LDA run on orthorhombic FeNiB2 [Pmn21], uniaxial strain ∥ [100]: +0.75% (remark: doubtful) finished: DOS near EF (about ±0.2 eV) = 0.352 states/eV per atom
GGA-PBE run on monoclinic WPt6Al6 [Cm], -3% equibiaxial strain in (001) finished: calculated E_gap = 0.00 eV
LDA run on NaF2, sheet (remark: doubtful) finished: E_vac − EF = 6.84 eV
GGA-PBE run on Ti2GaAl [Cmmm] finished: bulk modulus B0 = 115 GPa